DFT results

## CO2 on Ni/Si-terminated NiSi(111)
rev-vdW-DF2 results
shortest bond from adsorbate O to surface Si: 1.70 Å
shortest bond from adsorbate C to surface Si: 1.99 Å
longest O-C bond length within the adsorbate: 1.39 Å

## SiCl3OC(CH3)(CHC(CH3)(O)) on the Si-termination of CoSi2(111)
rev-vdW-DF2 results
remark: a lower, chelated state may have been missed
shortest bond from adsorbate O to surface Si: 1.74 Å
shortest bond from adsorbate C to surface Co: 2.25 Å
shortest bond from adsorbate C to surface Si: 1.98 Å
longest C-C bond length within the adsorbate: 1.52 Å
longest C-O bond length within the adsorbate: 1.43 Å
O-Si bond length within the adsorbate: 1.62 Å